Formula; System; Functional; Remark; Result
Si(100)-(2×1) with F-saturated dimers (1 F on each dimer Si); one impact of a neutral 25 eV Xe atom, incident along the surface normal, on a trajectory passing 1.31 Å from the Si atom 2.5 Å below the top and 0.63 Å from the Si atom 3.9 Å below the top, substrate at 0 K, depth measured down from the topmost host atom, negative above it; r2SCAN molecular dynamics; one trajectory, not a mean; kinetic energy of the slab (at 675.1 fs) 3.53 eV
reconstructed β-Si₃N₄(0001) without any termination; one impact of a neutral 35 eV Ar atom, normally incident, offset 0.1 Å from the centre of the widest interatomic gap at the top, straight-line path 0.24 Å from the N 1.7 Å below the top and 1.54 Å from the Si 1.9 Å below the top, T_s = 0 K, depth positive into the host from its highest atom, negative above; r2SCAN molecular dynamics; one trajectory, not a mean; kinetic energy of the slab (at 269.9 fs) 5.27 eV
amorphous SiO₂ bearing F, in a rearranged configuration; one impact of a neutral 25 eV H atom, incident at 90° to the surface plane, undeflected path 0.56 Å from F and 0.92 Å from Si, respectively 1.4 and 2.3 Å beneath the highest host atom, depth positive below that atom, target temperature 0 K; r2SCAN molecular dynamics; "one trajectory, not a mean; a learned potential made the glass"; "kinetic energy of the slab (at 0.1 fs) 0.00 eV; kinetic energy of the slab (at 1 fs) 0.00 eV; kinetic energy of the slab (at 2 fs) 0.00 eV; kinetic energy of the slab (at 2.9 fs) 0.00 eV; kinetic energy of the slab (at 3.9 fs) 0.16 eV; kinetic energy of the slab (at 5.1 fs) 0.93 eV"
amorphous Al₂O₃ bearing F, in a rearranged configuration; one impact of a neutral 50 eV Ar atom, at normal incidence, aiming point 0.1 Å from the highest-lying atom (F), impact line 0.07 Å from F 1.3 Å higher than the top and 0.98 Å from Al at the top, slab temperature 0 K, depths taken below the host's highest atom, negative above it; r2SCAN molecular dynamics; "one trajectory, not a mean; a learned potential made the glass"; kinetic energy of the slab (at 374.7 fs) 10.49 eV
bare Ru(0001); one impact of a neutral 35 eV Ar atom, incident along the normal, aimed at a point 0.1 Å from the highest Ru atom, on a line that passes 0.10 Å from Ru at the top and 1.48 Å from Ru 2.0 Å below the top, slab at 0 K, depths below the host's highest atom, negative above it; r2SCAN molecular dynamics; one trajectory, not a mean; "kinetic energy of the slab (at 1 fs) 0.00 eV; kinetic energy of the slab (at 6 fs) 0.00 eV; kinetic energy of the slab (at 11 fs) 0.00 eV; kinetic energy of the slab (at 16 fs) 0.00 eV; kinetic energy of the slab (at 21.4 fs) 0.62 eV; kinetic energy of the slab (at 25.1 fs) 7.99 eV"
chlorinated monoclinic HfO2(-111), with 2.3 terminal Cl and 6.9 bridging Cl per nm²; one impact of a neutral 50 eV Ar atom, incident along the normal, aimed at a point 0.1 Å from the highest Hf atom, on a line that passes 0.10 Å from Hf at the top and 1.27 Å from O 1.5 Å below the top, slab at 0 K, depths below the host's highest atom, negative above it; r2SCAN molecular dynamics; one trajectory, not a mean; "kinetic energy of the slab (at 109.3 fs) 11.24 eV; kinetic energy of the slab (at 442.9 fs) 8.43 eV"